Within r²SCAN with HSE06's shift, Sb₃₂S₃₀Ge₂₅Te₁₃ glass (remark: a learned potential made the glass; this method failed a lab check: Tauc gap, between like materials) is found to have a calculated band gap energy by the Tauc method of 0.498 eV.

Within r²SCAN with HSE06's shift, Ta₂O₅–MgO–HfO₂ glass (37 mol% Ta₂O₅, 45.2 mol% MgO, 17.8 mol% HfO₂) (remark: a learned potential made the glass) is found to have a calculated band gap energy by the Tauc method of 4.97 eV and an index of refraction at 633 nm of 1.986.

HfO₂-Y₂O₃ glass (molar ratio 91.9:8.1) was studied in r²SCAN+rVV10 (remark: a learned potential made the glass), where its volumetric mass density equals 8.892 g/cm^3, its modulus of elasticity equals 137 GPa, its average number of nearest neighbors per cation equals 6.40, its average bond distance equals 2.133 Å and its ΔE_form equals -3.76 eV/atom.

Within r²SCAN with HSE06's shift, La₂O₃–HfO₂–Al₂O₃ glass (57.7 mol% La₂O₃, 37.4 mol% HfO₂, 4.9 mol% Al₂O₃) (remark: a learned potential made the glass) is found to have a calculated band gap energy by the Tauc method of 5.17 eV and an index of refraction at 633 nm of 2.051.

Ge₄₀Se₆₀ glass was studied in r²SCAN+rVV10 (remark: a learned potential made the glass), where its volumetric mass density equals 4.453 g/cm^3, its modulus of elasticity equals 22.2 GPa, its average coordination number Z equals 2.76 and its ΔE_form equals -0.180 eV/atom.

Within r²SCAN, B₀.₄₉Mg₀.₂₇Si₀.₂₄O₁.₀₈N₀.₂₇ glass (remark: a learned potential made the glass) is found to have a static dielectric constant ε_0 of 5.81.

ZnO–In₂O₃–SiO₂ glass (65.1 mol% ZnO, 20.5 mol% In₂O₃, 14.5 mol% SiO₂) was studied in r²SCAN (remark: a learned potential made the glass), where its static dielectric constant ε_0 equals 12.3.

Within r²SCAN with HSE06's shift, amorphous Al87Ti13 oxide (remark: a learned potential made the glass) is found to have a calculated band gap energy by the Tauc method of 4.12 eV and an index of refraction at 633 nm of 1.779.

La₂O₃–SiO₂–TeO₂ glass (17.6 mol% La₂O₃, 17.6 mol% SiO₂, 64.7 mol% TeO₂) was studied in r²SCAN with HSE06's shift (remark: a learned potential made the glass), where its calculated band gap energy by the Tauc method equals 4.04 eV and its index of refraction at 633 nm equals 2.008.

SiO₂–P₂O₅–Al₂O₃ glass (83 mol% SiO₂, 9.9 mol% P₂O₅, 7 mol% Al₂O₃) was studied in r²SCAN with HSE06's shift (remark: a learned potential made the glass), where its calculated band gap energy by the Tauc method equals 7.51 eV and its index of refraction at 633 nm equals 1.485.

Within r²SCAN with HSE06's shift, amorphous In50Sn26Ga24 oxide (remark: a learned potential made the glass) is found to have an index of refraction at 633 nm of 2.073.

Within r²SCAN+rVV10, B₄₄C₁₀H₄₆ glass (1.953 g/cc) (remark: a learned potential made the glass) is found to have a modulus of elasticity of 213 GPa, an average coordination number Z of 5.65, an average bond distance of 1.715 Å, a ΔE_form of 0.148 eV/atom and a calculated pressure of 23 GPa.

N₁₉Si₈₁ glass (2.563 g/cc) was studied in r²SCAN+rVV10 (remark: a learned potential made the glass), where its modulus of elasticity equals 143 GPa, its average coordination number Z equals 3.83, its average bond distance equals 2.171 Å, its ΔE_form equals -0.102 eV/atom and its calculated pressure equals 1.4 GPa.

Within r²SCAN with HSE06's shift, ZnO–SiO₂–In₂O₃ glass (78.9 mol% ZnO, 15.8 mol% SiO₂, 5.3 mol% In₂O₃) (remark: a learned potential made the glass) is found to have an index of refraction at 633 nm of 1.934.

Si₀.₆₆Ca₀.₂₁Y₀.₁₃O₁.₀₇N₀.₄₄ glass was studied in r²SCAN+rVV10 (remark: a learned potential made the glass), where its volumetric mass density equals 3.133 g/cm^3, its modulus of elasticity equals 104 GPa, its average number of nearest neighbors per cation equals 4.77, its average bond distance equals 1.999 Å and its ΔE_form equals -2.60 eV/atom.

ZrO₂-HfO₂-GeO₂ glass (molar ratio 49:43:8) was studied in r²SCAN with HSE06's shift (remark: a learned potential made the glass), where its calculated band gap energy by the Tauc method equals 5.22 eV and its index of refraction at 633 nm equals 2.121.

Within r²SCAN, amorphous Si60Na33B7 oxide (remark: a learned potential made the glass) is found to have a static dielectric constant ε_0 of 5.38.

Si₀.₆₅Ta₀.₂₉Y₀.₀₆O₁.₉₃N₀.₁₂ glass was studied in r²SCAN (remark: a learned potential made the glass), where its calculated E_g including tail states equals 3.29 eV.

amorphous Zn56Sn30In7Si7 oxide was studied in r²SCAN+rVV10 (remark: a learned potential made the glass), where its volumetric mass density equals 5.877 g/cm^3, its modulus of elasticity equals 107 GPa, its average number of nearest neighbors per cation equals 4.88, its average bond distance equals 2.018 Å and its ΔE_form equals -1.77 eV/atom.

Within r²SCAN+rVV10, In₂O₃-ZnO glass (molar ratio 37:63) (remark: a learned potential made the glass) is found to have a volumetric mass density of 6.410 g/cm^3, a modulus of elasticity of 98.7 GPa, an average number of nearest neighbors per cation of 4.92, an average bond distance of 2.091 Å and a ΔE_form of -1.67 eV/atom.

Al₂O₃–HfO₂–SrO glass (42.9 mol% Al₂O₃, 40 mol% HfO₂, 17.1 mol% SrO) was studied in r²SCAN with HSE06's shift (remark: a learned potential made the glass), where its calculated band gap energy by the Tauc method equals 5.73 eV and its index of refraction at 633 nm equals 1.808.

Al₂O₃-HfO₂-SrO glass (molar ratio 63.9:19.7:16.4) was studied in r²SCAN (remark: a learned potential made the glass), where its static dielectric constant ε_0 equals 9.33.

HfO₂–La₂O₃–Sc₂O₃ glass (71.8 mol% HfO₂, 25 mol% La₂O₃, 3.2 mol% Sc₂O₃) was studied in r²SCAN (remark: a learned potential made the glass), where its static dielectric constant ε_0 equals 21.1.

Within r²SCAN+rVV10, amorphous Si38N27H24C11 at 2.202 g/cm³ (remark: a learned potential made the glass) is found to have a modulus of elasticity of 123 GPa, an average bond distance of 1.822 Å, a ΔE_form of -0.469 eV/atom and a calculated pressure of -2.6 GPa.